Computed values

Crystal & Case & Method & Remark & Core-level C 1s binding energy (from the Fermi level, calibrated to one measured line) [eV] \\
\hline
clean RuAl(110) slab & C atom (in C2H6FSi; bonded to 3 H and Si; one of 2 alike) of reacted SiMe3F (split into C2H6FSi (on Ru) and CH3 (on Ru)), adsorption density 1.00 nm⁻² & r2SCAN ΔSCF on r2SCAN+rVV10 geometries & its lab check passed, but had no case like this; other products may be lower & 283.66 \\